Computed values

With HSE06, we obtain for Cr substituting for Ta in GdTaO4 (P2/c) (1 in 4) a calculated HOMO-LUMO gap of 2.413 eV, a net spin magnetization integrated over the cell of 29 μB and a maximum site-projected spin moment of 6.944 μB.
Calculations on As_Sb^{0} in AlAsGaSb (P3m1) (cell size N_atoms = 36) with LDA yield a calculated HOMO-LUMO gap of 0.000 eV.
With LDA, we obtain for Br substituting for S in SnGeSSe3 (P21/m) (1 in 4) a calculated HOMO-LUMO gap of 0.000 eV.
Calculations on Te substituting for Ti in TiS2 (I41/amd) (1 in 8) with WC yield a calculated HOMO-LUMO gap of 0.030 eV.
Calculations on Cd substituting for Bi (site 2 of 3) in nevskite (BiSe) (P-3m1) (1 in 18) with HSE06+D3(BJ) yield a calculated HOMO-LUMO gap of 0.000 eV.
With r2SCAN+rVV10, we obtain for Nb_Cr in CoCrMgS4 (Imma) (substitution level 1/4) (remark: doubtful: the moment doesn't fit the electron count, so bands are partly filled on this k-mesh) a calculated HOMO-LUMO gap of 0.000 eV.
With r2SCAN, we obtain for Sn_Al in AlCu2Se4Tl (I-4) (substitution level 1/4) a calculated HOMO-LUMO gap of 0.000 eV.
Calculations on Co_Pt in AlBiPt2Zr2 (Fdd2) (substitution level 1/8) with HSE06 yield a calculated HOMO-LUMO gap of 0.000 eV.
Calculations on V_Ga^{0} (site 3 of 3) in AlGa5P2Sb4 (P1) (cell size N_atoms = 24) with LDA yield a calculated HOMO-LUMO gap of 0.000 eV.
Calculations on H_i^{0} in BiI6Na2Tl (R3) (cell size N_atoms = 30) with HSE06 yield a calculated HOMO-LUMO gap of 1.358 eV, a net spin magnetization integrated over the cell of 1 μB and a maximum site-projected spin moment of 0.456 μB.
With PBEsol, we obtain for Ge_Te in mercury(II) telluride (P3_221) (16.7% Ge-doped) a calculated HOMO-LUMO gap of 0.000 eV.
With AM05, we obtain for Sb substituting for Te in Hg2Zn2Se3Te (R3m) (1 in 4) (remark: doubtful: the moment doesn't fit the electron count, so bands are partly filled on this k-mesh) a calculated HOMO-LUMO gap of 0.000 eV.